Calculated properties

DFT (PBEsol) run on tantalum on the Ni sublattice at the Σ3 (112)[1-10] symmetric tilt grain boundary in NiAl with the CsCl structure, solute coverage 1.24 atoms/nm² (remark: not checked against measurements) finished: segregation energy from the same sort of site in bulk NiAl (negative if bound) (most stable site) = -0.79 eV